Calculations on Ga4PAsSb2 in I-42m with PBEsol yield an E_f of -0.2 eV atom⁻¹.

Calculations on Hf₂TaSe₃Te₃ in P3m1 with LDA (remark: doubtful: it includes the strain energy of another functional's geometry) yield an E_f of -0.9 eV atom⁻¹.

Calculations on LaPt₄Ag in F-43m with HSE06 yield an E_f of -0.8 eV atom⁻¹.

Calculations on NiMgAs in F-43m with mBEEF yield an E_f of -0.5 eV atom⁻¹.